{"formula": "metal–ferroelectric–metal stack (P4mm PbZr0.5Ti0.5O3 (001) film, RuO2 (101) electrodes with O termination, short-circuited)", "case": "11 cation planes thick, ending in (Zr,Ti)O2, ordered alloy, rutile RuO2 strained to fit the film, abrupt single-domain model, at the interface that the polarization points away from", "xc": "r2SCAN+rVV10", "remark": "not checked against measurements; the electrode is strained by up to 5.5%; an electrode reconstructed; the film reconstructed here", "area-normalised count of contacts from film zirconium to electrode oxygen [per nm²]": 3.1, "minimum Zr(film)–O(electrode) interatomic distance d_min [Å]": 2.03, "average length of interfacial contacts between Zr atoms of the film and O atoms of the electrode [Å]": 2.16, "area-normalised count of contacts from film titanium to electrode ruthenium [per nm²]": 7.3, "minimum Ti(film)–Ru(electrode) interatomic distance d_min [Å]": 3.06, "average length of interfacial contacts between Ti atoms of the film and Ru atoms of the electrode [Å]": 3.33}